DFT results

formula, symmetry, case, functional, result
Ca2Ge4Ir3Mn, "P-4m2, #115", Ir-193 Mossbauer data, DFT-r2SCAN, ⟨δ⟩ relative to Ir metal 0.57 mm/s
GaGe2Sr5, "I4/mcm, #140", -, DFT-r2SCAN, Ga 4s electron count per atom (filled states) 1.7; occupied Ga 4s band centre relative to EF -5.48 eV; Ga 4p electron count per atom (filled states) 3.3; occupied Ga 4p band centre relative to EF -0.80 eV; Ge 4s electron count per atom (filled states) 1.7; occupied Ge 4s band centre relative to EF -7.65 eV
La4Mg, "R-3m, #166", -, DFT-r2SCAN, La–Mg nearest-neighbor distance 3.34 Å
O9RbSi3Ta, "P-6c2, #188", -, DFT-r2SCAN, n-type DOS effective mass 12 m₀; NC (300 K) 1e+21 cm^-3; splitting between the lowest and second-lowest conduction bands 0.01 eV; hole mass 2.6 m₀; hole DOS mass mdh 6.4 m₀; effective density of states at the valence band edge at 300 K 4.1e+20 cm^-3